Computed values

compound & case & theory & remark & result \\
\hline
a-Fe$_{0.71}$B$_{0.22}$C$_{0.07}$ & - & r2SCAN meta-GGA & a learned potential made the glass; this method failed its lab check & vibrational thermal conductivity κ$_{vib}$ (300 K) 0.90 W/(m·K) \\
melt-quenched amorphous Zr–Al–O (18.2 at.% Zr, 18.2 at.% Al and 63.6 at.% O) & Cu in an interstitial position ($\mathrm{Cu_{i}}$), average over sites & HSE06 hybrid DFT & this method failed its lab check; a learned potential made the glass & (+/−) level relative to the valence band maximum 4.33 eV; (+/−) level's depth below the conduction band minimum 0.94 eV \\